Computed values

Task: estimate the HSE06 hybrid DFT result for C on O's site next to In on Hf's site in monoclinic HfO2 [P21/c] (charge 0, spin 1/2, on the O site with 3 Hf at a mean 2.08 Å, about C1 symmetry, nucleus: O with 3 Hf at 2.05 to 2.10 Å, 2.82 Å from the atom with the most spin).
Answer: spin-up minus spin-down p occupation in the atom's PAW sphere 0.016 electrons

Task: estimate the HSE06 hybrid DFT result for Zr on Ga's site next to interstitial O in beta-Ga2O3 [C2/m] (charge 0, spin 1/2, on the Ga site with 6 O at a mean 2.00 Å, about C1 symmetry, nucleus: O with 1 Ga at 2.00 Å, 2 O at 2.05 to 2.19 Å and 1 Zr at 2.08 Å, part of the defect and with the most spin) (remark: this charge is never the stable one).
Answer: spin-up minus spin-down p occupation in the atom's PAW sphere 0.564 electrons

Q: What does HSE06 hybrid DFT give for Ge_{Si}-Cu_{i} in quartz (O2Si) [P3_221] (charge 0, spin 1/2, about C1 symmetry, nucleus: O with 1 Si at 1.60 Å and 1 Ge at 1.81 Å, 3.2 Å from the atom with the most spin) (remark: this charge is never the stable one)?
A: The spin-up minus spin-down p occupation in the atom's PAW sphere is 0.095 electrons.

Task: estimate the HSE06 hybrid DFT result for Si on B's site next to a vacancy of N in h-BN [P63/mmc] (at the measured lattice, charge +1, spin 1/2, about C2 symmetry, nucleus: N with 3 B at 1.41 to 1.45 Å, 1.41 Å from the atom with the most spin, mean of 2 alike).
Answer: spin-up minus spin-down p occupation in the atom's PAW sphere 0.019 electrons

Task: estimate the HSE06 hybrid DFT result for Ca on Al's site next to O on N's site in wurtzite AlN [P63mc] (charge +1, spin 1/2, about C1 symmetry, nucleus: N with 3 Al at 1.90 to 1.94 Å and 1 Ca at 2.22 Å, with the most spin).
Answer: spin-up minus spin-down p occupation in the atom's PAW sphere 0.495 electrons

Task: estimate the HSE06 hybrid DFT result for Al_{Ga}-Mg_{Ga} in GaN (gallium nitride) (charge 0, spin 1/2, about C1 symmetry, nucleus: N with 3 Ga at 1.90 to 1.91 Å and 1 Mg at 2.05 Å, with the most spin) (remark: may not be the lowest state of this charge; not fully relaxed; the cell is far too small for this state).
Answer: spin-up minus spin-down p occupation in the atom's PAW sphere 0.042 electrons

Q: What does HSE06 hybrid DFT give for Cl on O's site next to F on O's site in alpha-Al2O3 [R-3c] (charge +1, spin 1/2, about C1 symmetry, nucleus: O with 4 Al at 1.83 to 2.04 Å, 2.04 Å from the atom with the most spin) (remark: this charge is never the stable one)?
A: The spin-up minus spin-down p occupation in the atom's PAW sphere is 0.048 electrons.

Task: estimate the HSE06 hybrid DFT result for the point defect Tc_{Zr} in m-O2Zr (charge +1, spin 1, about C1 symmetry, nucleus: O with 1 Tc at 2.13 Å, 3 Zr at 2.20 to 2.31 Å and 1 O at 2.42 Å, 2.13 Å from the atom with the most spin).
Answer: spin-up minus spin-down p occupation in the atom's PAW sphere -0.015 electrons

Q: What does HSE06 hybrid DFT give for Si on Hf's site next to a vacancy of O in HfZrO4 [Pc] (polar orthorhombic phase, Hf and Zr in alternate (001) planes, charge +1, spin 1/2, on the O site with 2 Hf and 2 Zr at a mean 2.19 Å, about C1 symmetry, nucleus: O with 2 Zr at 2.05 to 2.10 Å and 1 Hf at 2.14 Å, 5.09 Å from the atom with the most spin) (remark: this charge is never the stable one)?
A: The spin-up minus spin-down p occupation in the atom's PAW sphere is 0.008 electrons.

Q: What does HSE06 hybrid DFT give for Mg_{Si}-O_{i} in β-N4Si3 [P6_3/m] (charge -1, spin 1/2, about Cs symmetry, nucleus: N with 1 O at 1.34 Å, 2 Si at 1.79 Å and 1 Mg at 2.22 Å, 1.34 Å from the atom with the most spin)?
A: The spin-up minus spin-down p occupation in the atom's PAW sphere is 0.170 electrons.